Simulation summary

Within DFT-PBEsol, CdMgSTe in P3m1, no. 156 (-0.5% uniaxial strain along [0001]) (remark: without LO-TO splitting) is found to have a maximum zone-center phonon frequency (no LO-TO splitting) of 345 cm-1. AuPt₂Hf in P4/mmm, no. 123 was studied in GAM (remark: without LO-TO splitting), where its maximum zone-center phonon frequency (no LO-TO splitting) equals 156 cm-1. Within DFT-HSE06, Re₃Nb₂ in C2/m, no. 12 (remark: without LO-TO splitting) is found to have a maximum zone-center phonon frequency (no LO-TO splitting) of 260 cm-1. Within r2SCAN+D3(BJ), β-AuSe in C2/m, no. 12 (+1.5% uniaxial strain along [001], other dimensions held) (remark: without LO-TO splitting) is found to have a maximum zone-center phonon frequency (no LO-TO splitting) of 228 cm-1. IrTaZr₂ in P4₂/mmc, no. 131 was studied in PET-MAD-S 1.6 (machine-learned potential) (remark: without LO-TO splitting), where its maximum zone-center phonon frequency (no LO-TO splitting) equals 257 cm-1. δ′-Ti₂N in I4₁/amd, no. 141 (-3% biaxial strain in the (100) plane, other dimensions held) was studied in DFT-PBEsol (remark: without LO-TO splitting), where its maximum zone-center phonon frequency (no LO-TO splitting) equals 733 cm-1. Within DFT-PBEsol, Cd₂SnCs₂Te₄ in C2/m, no. 12 (remark: without LO-TO splitting) is found to have a maximum zone-center phonon frequency (no LO-TO splitting) of 159 cm-1. Within MACE-MPA-0 (machine-learned potential), SnMnCa in P4/nmm, no. 129 (remark: not the ground state; without LO-TO splitting) is found to have a maximum zone-center phonon frequency (no LO-TO splitting) of 160 cm-1.